Simulation summary

Formula, System, Functional, Remark, Net Rh growth per cycle (300 °C) [atoms/nm²], Net Rh growth per cycle (400 °C) [atoms/nm²]
"thermal Rh ALD recipe on Rh(111) with a Rh(C5H5)(COD) dose, then a dose of CH₃CH₂I, then one of H₂", "doses: 10 Pa for 2 s then 100 Pa for 10 s then 100 Pa for 10 s, with 5 s purges, cod: 1,5-cyclooctadiene", a mean-field microkinetic model on r2SCAN+rVV10//rev-vdW-DF2 (worse than guessing on published processes), "this model missed its lab check; the model has no sink for the precursor's carbon, so any that stays limits growth; the slab's lower magnetic state isn't used; self-limited growth", 1.4, 1.4